Simulation summary

compound; space group; case; method; remark; birefringence (ne − no)
Ca3ZnO4; Pm-3m; -; GGA-PBEsol; -; 0.000
Ca3SbBrCl2; P4/mmm; -; GGA-PBEsol; doubtful; -0.060
Ag3TaSSe3; R3m; -0.75% biaxial strain in the (0001) plane; r²SCAN; doubtful: two programs disagree under PBEsol; 0.042
MgHfO3; R-3; -; GGA-PBEsol; -; -0.151
Pb2HfZrO6; R3; -; r²SCAN; doubtful: two programs disagree under PBEsol; -0.133
SrMg5P4; P-3m1; -; r²SCAN; doubtful: two programs disagree under PBEsol; 0.075
CaBiO3; R3; at 10 GPa; GGA-PBEsol; doubtful; -0.043
ilmenite-type CaSnO3; -; -; GGA-PBEsol; doubtful: two programs disagree under PBEsol; -0.097